Relaxed structures from a DFT study of these cases:
- an O vacancy with added 2 H near the interface of amorphous HfO2 on amorphous SiO2
- an O vacancy near the interface of amorphous HfO2 on amorphous SiO2

They can include metastable forms and reference structures, such as a clean host or a free molecule. Learned potentials proposed many of the starting structures, and made any amorphous part.

A periodic cell (H2Hf40O149Si35, charge -2), relaxed in r2SCAN:
226
Lattice="11 0 0 0 11 0 0 0 24.3671" pbc="T T T"
O 7.025 3.667 0.064
Si 7.967 2.338 0.184
Hf 8.038 7.31 0.181
Hf 3.325 10.781 0.189
O 1.241 3.207 0.555
O 0.795 8.735 0.6
O 6.981 1.236 0.905
Hf 4.316 7.612 0.875
O 9.295 2.757 1.054
O 1.637 0.283 1.183
Hf 10.57 4.575 1.154
O 6.238 7.984 1.202
O 9.014 8.682 1.411
Hf 10.808 10.442 1.422
O 8.72 5.763 1.466
Hf 7.24 10.072 1.481
O 3.958 0.905 1.851
O 3.468 9.293 1.852
O 8.958 0.126 1.992
Hf 2.176 2.066 2.122
O 0.631 5.842 2.265
O 3.438 6.704 2.427
O 4.132 3.376 2.515
Hf 5.627 1.961 2.712
O 0.123 1.28 2.824
O 5.828 10.808 2.935
O 7.375 2.97 2.981
O 0.193 9.156 3.005
Hf 9.229 1.851 3.153
O 9.82 4.075 3.213
Hf 1.618 7.634 3.192
Hf 7.912 4.945 3.276
O 7.51 9.133 3.298
O 1.437 3.39 3.415
Hf 9.317 8.296 3.433
Hf 3.736 10.443 3.503
O 5.993 5.464 3.616
Hf 4.03 5.106 3.655
O 2.5 0.958 3.935
Hf 0.382 4.979 4.328
O 8.374 6.668 4.275
O 8.211 0.57 4.413
O 10.946 7.134 4.402
O 2.802 8.73 4.404
O 2.189 5.979 4.533
O 5.321 1.695 4.638
Hf 6.691 10.092 4.883
Hf 1.149 1.948 5.106
O 10.052 2.299 5.165
O 4.693 10.168 5.228
O 3.881 3.876 5.276
O 9.235 9.11 5.315
O 7.721 4.435 5.461
O 4.471 6.296 5.505
O 6.173 8.156 5.456
O 1.306 3.889 5.786
Hf 6.58 6.207 5.789
O 0.322 0.158 5.855
O 10.195 5.34 5.998
Hf 4.136 8.342 6.107
Hf 9.238 0.27 6.165
Hf 9.924 7.37 6.252
Hf 4.444 2.236 6.371
Hf 9.224 3.602 6.641
Hf 2.78 5.178 6.551
O 2.449 1.62 6.677
O 7.272 10.675 6.73
O 8.134 6.867 7.037
O 0.488 8.223 7.12
O 8.418 1.837 7.167
O 2.755 9.518 7.324
O 3.332 6.954 7.527
O 4.858 0.582 7.559
O 5.9 2.879 7.643
Hf 0.902 10.3 7.566
O 9.767 10.241 7.841
O 0.081 3.249 7.899
O 3.432 3.76 7.869
O 1.236 5.685 7.867
O 5.945 5.877 7.872
O 5.131 8.761 7.863
Hf 6.777 1.032 8.26
O 8.818 4.288 8.506
O 0.409 0.887 8.736
Hf 1.974 2.26 8.679
Hf 1.722 7.537 8.656
H 2.522 0.353 8.852
Hf 7.794 6.061 8.906
Hf 4.109 10.268 8.892
Hf 10.899 4.736 9.171
O 9.817 6.592 9.186
Hf 4.914 7.31 9.27
Hf 4.966 3.85 9.351
O 0.518 9.12 9.577
O 6.191 10.451 9.553
O 8.405 1.235 9.665
O 3.246 8.453 9.669
O 6.911 7.583 9.82
Hf 9.965 10.948 9.844
O 3.921 5.699 9.931
O 1.515 3.796 10.138
O 6.833 4.663 10.136
O 6.028 2.208 10.164
O 1.141 6.412 10.358
H 1.939 1.566 10.459
Hf 8.013 3.037 10.591
O 9.049 9.258 10.64
O 10.005 3.598 10.791
Hf 10.47 7.742 10.81
Hf 7.05 9.346 10.978
O 3.953 10.677 11.116
O 5.099 8.384 11.29
O 10.658 0.823 11.447
Hf 4.141 1.748 11.449
O 3.951 3.729 11.362
Hf 2.595 5.228 11.495
Hf 0.588 2.521 11.62
O 9.013 6.644 11.798
Si 4.173 9.427 12.149
O 7.373 10.898 12.155
O 7.831 2.509 12.436
O 0.434 7.754 12.515
O 2.422 1.666 12.6
O 1.122 4.319 12.762
O 5.443 1.551 12.914
O 2.81 9.078 12.941
Si 7.021 1.222 13.007
O 7.284 8.176 12.956
O 3.444 6.155 13.066
Si 8.433 7.009 13.239
O 5.225 9.755 13.386
O 0.375 2.354 13.834
Si 1.682 1.401 14.016
Si 0.121 7.353 14.043
O 7.724 5.807 14.056
Si 6.213 8.706 14.113
O 9.526 7.68 14.233
O 1.252 10.859 14.156
O 9.586 4.016 14.28
Si 0.247 4.191 14.28
Si 2.059 9.471 14.336
Si 4.3 6.162 14.421
O 0.385 5.852 14.483
O 5.397 7.382 14.516
O 7.486 0.966 14.553
O 4.979 4.686 14.617
O 1.052 8.36 14.908
O 2.716 1.855 15.138
Si 8.397 4.741 15.089
O 7.143 9.428 15.232
O 3.178 9.704 15.476
O 7.171 3.849 15.721
Si 7.771 10.885 15.688
O 0.71 3.852 15.845
O 3.468 6.401 15.815
Si 5.562 3.942 15.943
O 9.338 10.933 16.161
O 4.935 2.474 16.27
O 9.085 5.487 16.359
Si 3.422 1.984 16.573
O 0.404 1.419 16.92
Si 3.423 10.021 17.026
O 7.04 0.266 17.079
Si 0.928 2.972 17.157
O 5.032 4.814 17.227
Si 4.17 6.194 17.263
O 4.968 9.783 17.297
O 3.248 0.588 17.356
Si 10.064 0.647 17.433
O 2.53 3.012 17.453
O 5.281 7.313 17.602
Si 8.952 5.714 17.938
O 2.537 9.06 17.968
Si 6.224 10.332 18.089
O 9.181 1.8 18.188
O 7.646 6.545 18.257
O 3.046 6.43 18.41
O 0.173 3.465 18.516
O 10.228 6.528 18.5
O 7.011 9.008 18.591
O 10.368 10.55 18.593
O 8.723 4.323 18.72
Si 6.462 7.489 18.677
Si 9.682 3.084 19.049
Si 2.629 7.871 19.066
O 5.886 0.205 19.399
O 1.2 7.706 19.741
Si 10.677 7.233 19.88
Si 9.84 10.184 20.09
O 5.967 7.086 20.168
O 3.695 8.346 20.207
O 9.818 8.572 20.215
O 8.35 10.749 20.341
Si 6.923 0.45 20.61
O 9.592 2.814 20.655
O 7.111 2.036 20.775
O 10.511 6.162 21.09
Si 4.732 7.502 21.135
O 10.806 10.881 21.188
Si 8.273 2.793 21.609
O 3.904 6.222 21.667
O 6.259 10.853 21.943
O 7.742 4.273 21.968
O 5.375 8.41 22.327
Si 0.359 0.309 22.647
O 0.923 1.849 22.592
O 5.167 4.195 22.682
Si 10.657 6.543 22.671
O 1.012 7.49 22.659
O 2.555 4.086 22.752
Si 3.837 5.11 22.867
O 1.661 10.26 22.923
O 8.474 1.998 23.021
Si 6.134 9.675 23.015
Si 6.661 4.603 23.147
O 9.397 7.392 23.146
Si 1.967 2.748 23.48
O 6.765 6.135 23.548
Si 1.555 8.686 23.571
O 10.771 5.279 23.684
O 3.161 8.637 23.829
O 7.516 9.314 23.766
O 10.389 0.012 23.872
O 3.149 1.724 23.904
O 3.887 5.926 24.247
O 5.283 10.24 24.289

A periodic cell (H2Hf40O149Si35, charge +1, net moment 1 μB), relaxed in r2SCAN:
226
Lattice="11 0 0 0 11 0 0 0 24.3671" pbc="T T T"
Si 8.017 2.353 0.225
O 7.046 3.675 0.158
Hf 8.052 7.378 0.185
Hf 3.337 10.774 0.192
O 1.244 3.25 0.589
O 0.854 8.703 0.696
O 7.026 1.232 0.93
Hf 4.356 7.614 0.875
O 9.34 2.769 1.117
Hf 10.614 4.586 1.14
O 1.654 0.272 1.305
O 8.758 5.729 1.348
O 6.264 8.074 1.294
O 9.008 8.659 1.538
Hf 7.266 10.077 1.539
Hf 10.839 10.413 1.477
O 3.538 9.315 1.811
O 3.977 0.917 1.866
O 9.005 0.14 2.057
Hf 2.219 2.098 2.121
O 0.598 5.864 2.342
O 3.379 6.726 2.416
O 4.12 3.366 2.513
Hf 5.65 1.955 2.65
O 5.838 10.841 2.935
O 0.151 1.286 3.014
O 7.383 2.96 2.953
Hf 7.872 4.929 3.004
O 0.18 9.135 3.109
Hf 9.257 1.866 3.192
O 9.77 4.123 3.245
Hf 1.559 7.59 3.204
O 1.442 3.43 3.431
O 5.943 5.514 3.414
O 7.587 9.291 3.461
Hf 3.709 10.458 3.452
Hf 3.986 5.12 3.574
Hf 9.318 8.351 3.588
O 2.533 0.999 3.959
O 8.241 6.662 4.089
O 2.805 8.733 4.344
Hf 0.336 4.932 4.376
O 8.291 0.604 4.534
O 10.874 7.072 4.544
O 5.496 1.708 4.64
O 2.159 5.97 4.575
Hf 6.632 10.286 4.931
Hf 1.112 1.921 5.109
O 10.018 2.396 5.225
O 4.621 10.28 5.218
O 3.922 3.951 5.268
O 7.515 4.441 5.316
O 4.517 6.342 5.427
Hf 6.587 6.348 5.405
O 6.127 8.299 5.377
O 9.349 9.045 5.59
O 1.315 3.857 5.843
Hf 4.109 8.386 6.002
O 10.137 5.226 6.11
O 0.331 0.233 6.206
Hf 9.264 0.3 6.28
Hf 4.56 2.335 6.279
Hf 9.975 7.267 6.443
Hf 8.871 3.659 6.489
Hf 2.788 5.199 6.502
H 2.855 10.729 6.531
O 2.576 1.714 6.567
O 7.297 10.678 6.824
O 7.985 6.774 6.909
O 2.748 9.883 7.005
O 8.371 1.858 7.165
O 0.613 8.089 7.241
O 3.189 7.057 7.399
O 4.821 0.783 7.61
O 5.984 3.058 7.605
O 5.014 8.928 7.762
O 3.463 3.757 7.931
O 1.262 5.449 7.935
Hf 0.768 10.053 7.91
O 0.128 2.868 8.119
O 5.709 5.848 8.126
Hf 6.738 1.128 8.259
O 9.85 10.654 8.298
Hf 1.986 2.302 8.483
O 8.745 4.275 8.479
Hf 7.705 6.146 8.818
O 1.926 0.355 8.923
Hf 1.722 7.23 8.885
Hf 4.055 10.383 8.919
O 9.771 6.588 8.952
Hf 10.812 4.59 9.125
Hf 5.077 4.136 9.234
Hf 4.79 7.517 9.2
O 3.025 8.665 9.434
H 3.631 1.742 9.624
O 0.455 8.814 9.625
O 6.228 10.636 9.614
O 8.307 1.548 9.659
O 6.851 7.72 9.693
O 3.457 6.028 9.897
O 5.932 2.409 10.103
O 6.804 4.869 10.212
Hf 9.384 0.006 10.254
O 1.473 3.533 10.262
O 0.85 6.105 10.455
Hf 7.959 3.263 10.61
O 8.875 9.076 10.661
O 9.913 3.78 10.847
Hf 10.325 7.612 10.811
O 10.867 0.876 11.043
Hf 6.818 9.275 10.982
O 4.035 3.825 11.096
O 3.956 10.716 11.173
O 4.915 8.253 11.268
Hf 4.322 1.836 11.462
Hf 2.512 5.127 11.485
Hf 0.326 2.637 11.801
O 8.923 6.486 11.81
O 7.781 10.981 11.872
Si 4.136 9.395 12.125
O 2.428 1.905 12.328
O 7.998 2.533 12.418
O 0.366 7.823 12.462
O 5.672 1.46 12.801
Si 7.267 1.169 12.897
O 0.985 4.353 12.937
O 7.237 8.136 12.889
O 2.909 8.872 13
O 3.364 5.987 13.051
Si 8.375 6.978 13.228
O 5.383 9.775 13.169
O 0.309 1.96 13.687
Si 1.838 1.496 13.828
Si 0.06 7.593 14.022
O 7.654 5.859 14.136
Si 6.181 8.655 14.064
O 1.9 10.938 14.082
O 9.447 7.765 14.161
O 9.607 4.198 14.255
O 7.679 0.776 14.404
Si 0.205 4.575 14.402
Si 4.249 6.1 14.388
O 5.273 7.384 14.363
Si 2.261 9.427 14.39
O 5.016 4.676 14.598
O 0.432 6.154 14.62
O 2.782 2.248 14.878
O 0.927 8.667 14.851
Si 8.365 4.788 15.139
O 7.072 9.344 15.216
O 3.362 9.353 15.567
O 7.183 3.825 15.723
Si 7.717 10.803 15.677
O 0.661 3.889 15.788
O 3.447 6.36 15.785
Si 5.57 3.965 15.962
O 4.908 2.513 16.27
O 9.209 10.838 16.323
Si 3.36 2.062 16.382
O 9.079 5.504 16.396
O 0.266 1.459 16.84
O 6.763 0.307 16.87
O 3.07 0.566 16.887
Si 0.845 2.977 17.108
Si 3.342 9.997 17.059
O 5.071 4.884 17.217
Si 4.216 6.277 17.221
O 2.449 2.972 17.365
O 5.349 7.417 17.413
Si 10.004 0.656 17.492
O 4.751 9.902 17.761
Si 8.92 5.75 17.981
O 2.359 9.138 18.008
Si 6.182 10.468 18.113
O 9.112 1.803 18.253
O 7.651 6.644 18.254
O 3.138 6.562 18.392
O 0.101 3.499 18.453
O 10.219 6.524 18.53
O 7.044 9.142 18.475
Si 6.463 7.627 18.573
O 8.654 4.351 18.741
O 10.438 10.622 18.663
Si 9.634 3.122 19.062
Si 2.599 7.942 19.093
O 6.061 0.417 19.39
O 1.207 7.637 19.781
Si 10.67 7.234 19.903
O 5.905 7.249 20.048
Si 9.901 10.208 20.143
O 9.842 8.596 20.227
O 3.621 8.428 20.27
O 8.436 10.813 20.422
Si 7.028 0.551 20.659
O 9.637 2.911 20.683
O 7.179 2.131 20.887
O 10.487 6.173 21.122
Si 4.727 7.579 21.11
O 10.879 10.853 21.265
Si 8.354 2.891 21.682
O 3.982 6.252 21.672
O 6.311 10.894 21.938
O 7.82 4.359 22.102
O 5.426 8.442 22.318
Si 0.388 0.318 22.716
O 0.939 1.86 22.654
O 5.21 4.212 22.733
Si 10.67 6.563 22.685
O 1.007 7.528 22.689
O 2.594 4.101 22.765
Si 3.877 5.136 22.866
Si 6.162 9.722 23.008
O 1.696 10.279 23.04
O 8.572 2.065 23.082
Si 6.683 4.635 23.239
O 9.416 7.414 23.182
Si 1.982 2.788 23.509
Si 1.584 8.674 23.633
O 10.828 5.304 23.701
O 6.726 6.162 23.695
O 3.193 8.614 23.84
O 7.529 9.357 23.812
O 10.424 0.003 23.951
O 3.126 1.769 24.033
O 3.893 5.933 24.265
O 5.281 10.297 24.256

A periodic cell (H2Hf40O149Si35, charge +1, net moment 1 μB), relaxed in r2SCAN:
226
Lattice="11 0 0 0 11 0 0 0 24.3671" pbc="T T T"
O 7.04 3.699 0.085
Si 8.002 2.384 0.188
Hf 8.051 7.378 0.158
Hf 3.345 10.779 0.219
O 1.215 3.288 0.57
O 0.871 8.735 0.671
O 7.037 1.27 0.94
Hf 4.36 7.614 0.889
O 9.317 2.808 1.09
Hf 10.605 4.614 1.15
O 6.27 8.042 1.245
O 1.68 0.287 1.31
O 9.041 8.715 1.446
Hf 10.851 10.448 1.439
O 8.724 5.823 1.47
Hf 7.265 10.097 1.492
O 4.021 0.924 1.861
O 3.51 9.318 1.851
O 9.014 0.15 2.028
Hf 2.272 2.139 2.059
O 0.642 5.893 2.293
O 3.435 6.724 2.449
O 4.169 3.402 2.519
Hf 5.672 1.975 2.685
O 0.157 1.405 2.926
O 5.858 10.829 2.943
O 7.383 3.044 2.97
Hf 9.237 1.9 3.119
O 0.194 9.18 3.062
O 9.808 4.141 3.244
Hf 7.898 5.001 3.164
Hf 1.61 7.652 3.169
O 7.54 9.171 3.344
O 1.518 3.49 3.4
Hf 9.333 8.336 3.454
Hf 3.745 10.483 3.482
Hf 4.007 5.121 3.646
O 5.976 5.55 3.591
O 2.571 1.05 3.913
Hf 0.381 5.01 4.33
O 8.349 6.682 4.33
O 8.182 0.627 4.416
O 10.918 7.126 4.43
O 2.792 8.759 4.389
O 5.399 1.718 4.635
O 2.194 6.005 4.588
Hf 6.687 10.14 4.882
Hf 1.134 2.006 4.981
O 9.982 2.341 5.205
O 4.697 10.202 5.213
O 3.884 3.912 5.314
O 7.568 4.427 5.419
O 9.268 9.121 5.402
O 6.17 8.203 5.465
O 4.487 6.296 5.552
O 0.3 0.191 5.679
Hf 6.546 6.254 5.66
O 1.262 3.903 5.823
O 10.147 5.281 6.025
Hf 9.213 0.4 6.124
Hf 4.116 8.361 6.061
Hf 9.828 7.294 6.228
Hf 4.465 2.24 6.304
Hf 8.983 3.639 6.524
O 2.447 1.697 6.572
Hf 2.759 5.168 6.562
O 7.32 10.65 6.772
O 8.042 6.786 7.06
O 2.806 9.598 7.104
O 8.333 1.861 7.191
O 0.415 8.129 7.167
Hf 0.924 10.142 7.21
O 3.169 6.998 7.484
O 4.771 0.631 7.601
O 5.903 2.893 7.623
O 5.022 8.819 7.877
O 10.038 10.652 7.905
O 3.422 3.698 7.965
O 1.212 5.524 7.971
O 0.114 2.904 8.105
O 5.815 5.771 8.072
Hf 6.708 0.963 8.277
Hf 1.927 2.279 8.528
O 8.84 4.245 8.46
O 1.808 0.226 8.701
Hf 1.592 7.412 8.77
Hf 3.831 10.331 8.842
Hf 7.773 6.051 8.955
Hf 10.845 4.616 9.199
O 9.784 6.48 9.24
Hf 4.842 7.381 9.248
Hf 5.115 4.03 9.268
H 3.557 1.546 9.592
O 3.075 8.502 9.6
O 6.011 10.47 9.631
O 8.377 1.072 9.686
O 0.306 8.954 9.662
O 6.862 7.598 9.794
O 3.809 5.779 9.937
Hf 9.909 10.643 9.876
O 5.961 2.21 10.088
H 1.05 1.309 10.239
O 6.904 4.617 10.178
O 1.49 3.675 10.259
O 1.048 6.288 10.477
Hf 8.013 2.91 10.551
O 8.903 9.127 10.677
O 9.913 3.615 10.833
Hf 10.371 7.598 10.935
Hf 6.892 9.336 11.041
O 10.887 0.755 11.131
O 4.037 3.652 11.086
O 4.983 8.323 11.208
O 3.791 10.651 11.18
Hf 4.313 1.696 11.47
Hf 2.612 5.109 11.455
Hf 0.404 2.6 11.791
O 8.948 6.555 11.939
Si 4.076 9.339 12.112
O 7.451 10.874 12.157
O 2.436 1.862 12.343
O 7.907 2.44 12.409
O 0.33 7.894 12.592
O 0.982 4.334 12.914
Si 7.114 1.17 13.047
O 5.529 1.534 12.955
O 7.207 8.155 12.966
O 2.868 8.746 12.986
O 3.43 5.933 13.053
O 5.227 9.742 13.237
Si 8.355 7.023 13.349
O 0.322 1.932 13.676
Si 1.835 1.423 13.833
O 1.867 10.853 14.02
Si 0.028 7.594 14.142
Si 6.112 8.685 14.108
O 7.66 5.862 14.22
O 9.595 4.153 14.255
O 9.421 7.796 14.308
Si 0.195 4.536 14.381
Si 4.277 6.063 14.417
O 5.279 7.361 14.42
Si 2.262 9.356 14.38
O 7.565 0.929 14.574
O 5.043 4.642 14.63
O 0.395 6.115 14.625
O 2.786 2.148 14.89
O 0.963 8.612 14.967
Si 8.379 4.75 15.17
O 6.989 9.424 15.244
O 3.394 9.348 15.53
O 0.683 3.847 15.757
O 7.197 3.797 15.768
O 3.443 6.303 15.8
Si 7.675 10.848 15.75
Si 5.582 3.917 15.989
O 4.921 2.46 16.275
O 9.204 10.835 16.308
Si 3.373 2.007 16.392
O 9.133 5.432 16.424
O 0.28 1.431 16.832
O 3.074 0.524 16.927
O 6.812 0.305 17.027
Si 3.358 9.952 17.036
Si 0.862 2.95 17.086
O 5.057 4.822 17.248
Si 4.199 6.21 17.243
O 2.464 2.943 17.352
Si 10.006 0.641 17.478
O 5.323 7.356 17.454
O 4.772 9.845 17.721
Si 8.94 5.721 17.995
O 2.37 9.075 17.961
O 9.131 1.798 18.242
O 7.643 6.59 18.221
Si 6.171 10.404 18.186
O 0.124 3.487 18.431
O 3.108 6.495 18.404
O 10.218 6.534 18.537
O 7.03 9.073 18.531
Si 6.457 7.556 18.593
O 10.419 10.602 18.653
O 8.685 4.341 18.789
Si 9.668 3.102 19.059
Si 2.603 7.904 19.07
O 5.98 0.302 19.493
O 1.216 7.644 19.789
Si 10.679 7.238 19.908
O 5.918 7.166 20.074
Si 9.895 10.205 20.14
O 3.652 8.419 20.212
O 9.85 8.594 20.244
O 8.42 10.787 20.433
Si 7.02 0.539 20.686
O 9.682 2.869 20.678
O 7.205 2.125 20.82
O 10.499 6.177 21.127
Si 4.732 7.584 21.095
O 10.889 10.869 21.239
Si 8.372 2.875 21.641
O 3.947 6.3 21.695
O 7.836 4.348 22.029
O 6.337 10.984 22.032
O 5.421 8.504 22.266
O 0.986 1.874 22.62
Si 0.419 0.337 22.681
O 5.215 4.243 22.663
Si 10.671 6.589 22.683
O 1.032 7.525 22.691
O 2.6 4.129 22.77
Si 3.886 5.159 22.861
Si 6.159 9.744 23.013
O 1.724 10.294 23.016
O 8.562 2.061 23.053
Si 6.699 4.647 23.158
O 9.433 7.466 23.167
Si 1.976 2.822 23.508
O 6.776 6.177 23.591
Si 1.604 8.69 23.613
O 10.777 5.333 23.712
O 7.529 9.359 23.796
O 10.453 0.044 23.918
O 3.211 8.632 23.851
O 3.108 1.825 24.114
O 3.938 5.934 24.273
O 5.297 10.284 24.299

A periodic cell (H2Hf40O149Si35, charge -1, net moment 1 μB), relaxed in r2SCAN:
226
Lattice="11 0 0 0 11 0 0 0 24.3671" pbc="T T T"
O 7.04 3.647 0.061
Si 8.005 2.338 0.183
Hf 8.088 7.34 0.2
Hf 3.378 10.776 0.213
O 1.253 3.232 0.551
O 0.915 8.713 0.742
O 7.058 1.226 0.944
Hf 4.376 7.602 0.883
O 9.331 2.752 1.062
Hf 10.61 4.572 1.14
O 6.287 8.012 1.233
O 1.703 0.304 1.265
O 8.749 5.735 1.42
O 9.042 8.675 1.47
Hf 7.284 10.061 1.515
Hf 10.874 10.484 1.49
O 4.044 0.927 1.846
O 3.571 9.325 1.833
O 9.019 0.111 2.085
Hf 2.297 2.133 2.076
O 0.676 5.851 2.234
O 3.453 6.719 2.425
O 4.173 3.391 2.523
Hf 5.685 1.969 2.724
O 0.148 1.357 2.895
O 7.394 3.049 2.949
O 5.87 10.837 2.969
Hf 9.23 1.895 3.147
Hf 1.596 7.648 3.125
O 0.238 9.263 3.109
O 9.831 4.11 3.224
Hf 7.937 5.013 3.188
O 1.511 3.456 3.38
O 7.517 9.161 3.358
Hf 3.768 10.464 3.494
Hf 4.036 5.132 3.645
O 6.001 5.545 3.55
Hf 9.38 8.467 3.569
O 2.566 1.02 3.9
Hf 0.408 5.02 4.301
O 2.834 8.738 4.348
O 8.164 0.673 4.446
O 8.343 6.704 4.35
O 10.979 7.125 4.358
O 2.234 5.996 4.557
O 5.382 1.736 4.665
Hf 6.716 10.147 4.92
Hf 1.136 1.99 4.987
O 10.004 2.322 5.2
O 4.708 10.203 5.237
O 3.902 3.915 5.302
O 7.613 4.421 5.402
O 4.521 6.294 5.533
O 6.184 8.21 5.481
O 9.163 9.283 5.5
Hf 6.593 6.26 5.647
O 0.316 0.172 5.698
O 1.29 3.904 5.777
O 10.16 5.281 5.961
Hf 9.799 7.317 6.136
Hf 4.131 8.346 6.058
Hf 9.224 0.407 6.176
Hf 4.448 2.269 6.349
Hf 9.049 3.654 6.542
Hf 2.761 5.171 6.542
O 2.436 1.707 6.573
O 7.3 10.699 6.819
O 8.027 6.764 7.066
O 0.371 8.21 7.132
O 2.782 9.524 7.133
O 8.312 1.907 7.198
Hf 0.914 10.189 7.294
O 3.209 6.979 7.482
O 4.765 0.663 7.638
O 5.873 2.924 7.684
O 1.181 5.606 7.882
O 5.038 8.799 7.879
O 0.094 3.051 7.966
O 3.389 3.72 7.953
O 10.129 10.909 8.007
O 5.801 5.771 8.127
Hf 6.725 1.014 8.297
O 8.846 4.309 8.449
Hf 1.854 2.287 8.544
O 1.969 0.244 8.719
Hf 1.606 7.477 8.68
Hf 3.875 10.304 8.831
Hf 7.769 6.055 8.958
Hf 10.856 4.695 9.153
O 9.778 6.543 9.25
Hf 5.058 4.044 9.324
Hf 4.853 7.378 9.285
O 3.103 8.488 9.621
O 6.083 10.467 9.576
O 8.368 1.15 9.733
H 3.479 1.814 9.675
O 0.368 9.077 9.654
O 6.874 7.618 9.812
H 0.565 1.547 9.924
O 3.839 5.769 9.961
Hf 10.031 10.889 10.051
O 5.902 2.228 10.179
O 1.488 3.712 10.178
O 6.885 4.617 10.197
O 1.064 6.339 10.367
Hf 7.991 2.944 10.636
O 8.98 9.279 10.68
O 9.9 3.656 10.807
Hf 10.386 7.688 10.86
Hf 6.962 9.381 10.979
O 3.904 10.726 11.142
O 3.971 3.719 11.244
O 5.016 8.399 11.253
Hf 4.275 1.771 11.538
Hf 2.537 5.178 11.485
Hf 0.384 2.546 11.643
O 10.41 0.822 11.708
O 8.908 6.635 11.821
Si 4.11 9.438 12.133
O 7.283 10.917 12.186
O 2.319 1.698 12.36
O 7.785 2.504 12.487
O 0.403 7.696 12.523
O 1.018 4.329 12.745
O 2.765 9.014 12.906
O 7.218 8.189 12.965
Si 7.021 1.21 13.105
O 5.437 1.583 13.08
O 3.391 6.063 13.073
Si 8.36 7.021 13.269
O 5.168 9.759 13.365
O 0.374 2.342 13.828
Si 1.714 1.426 13.88
O 7.676 5.823 14.107
Si 0.076 7.358 14.062
Si 6.141 8.708 14.119
O 1.358 10.879 14.097
O 9.481 7.695 14.23
O 9.554 4.03 14.259
Si 0.21 4.213 14.293
Si 2.063 9.445 14.317
Si 4.26 6.125 14.423
O 0.362 5.866 14.52
O 5.318 7.38 14.481
O 7.552 0.941 14.609
O 4.985 4.673 14.617
O 2.81 1.929 14.928
O 0.987 8.406 14.895
Si 8.382 4.747 15.111
O 7.068 9.421 15.246
O 3.211 9.578 15.445
O 7.174 3.837 15.737
Si 7.763 10.837 15.744
O 0.662 3.841 15.837
O 3.446 6.358 15.826
Si 5.564 3.928 15.947
O 4.951 2.448 16.229
O 9.322 10.841 16.234
Si 3.418 1.973 16.428
O 9.097 5.481 16.369
O 0.39 1.391 16.878
Si 3.401 9.984 16.988
O 7.008 0.254 17.105
Si 0.92 2.936 17.127
O 3.175 0.564 17.159
O 5.022 4.785 17.233
O 2.531 2.98 17.332
Si 4.176 6.177 17.266
O 4.925 9.791 17.371
Si 10.079 0.615 17.457
O 5.311 7.289 17.559
Si 8.976 5.708 17.952
O 2.506 9.058 17.954
Si 6.204 10.329 18.133
O 9.197 1.778 18.199
O 7.671 6.541 18.273
O 3.071 6.443 18.424
O 0.208 3.421 18.509
O 10.254 6.521 18.511
O 6.999 8.999 18.604
O 10.439 10.562 18.642
O 8.761 4.309 18.723
Si 6.467 7.473 18.668
Si 9.713 3.065 19.052
Si 2.641 7.885 19.07
O 5.904 0.211 19.442
O 1.221 7.715 19.763
Si 10.7 7.235 19.888
O 5.954 7.063 20.15
Si 9.876 10.179 20.122
O 3.714 8.373 20.2
O 9.829 8.567 20.222
O 8.389 10.764 20.341
Si 6.969 0.473 20.625
O 9.639 2.816 20.663
O 7.156 2.06 20.777
O 10.553 6.172 21.107
Si 4.748 7.525 21.131
O 10.833 10.84 21.254
Si 8.32 2.81 21.617
O 3.911 6.262 21.694
O 7.798 4.29 21.992
O 6.331 10.893 21.976
O 5.428 8.44 22.301
O 0.97 1.829 22.613
Si 0.392 0.295 22.699
O 2.594 4.09 22.75
O 5.21 4.225 22.662
Si 10.685 6.549 22.684
O 1.031 7.504 22.733
Si 3.872 5.124 22.869
O 8.522 2.002 23.025
Si 6.185 9.693 23.018
O 1.691 10.251 23.018
Si 6.699 4.618 23.157
O 9.433 7.41 23.158
Si 1.991 2.767 23.487
O 6.799 6.142 23.594
O 10.796 5.272 23.676
Si 1.605 8.668 23.659
O 3.217 8.619 23.847
O 7.557 9.325 23.789
O 10.434 0.012 23.94
O 3.162 1.771 24.004
O 3.93 5.912 24.267
O 5.323 10.264 24.28
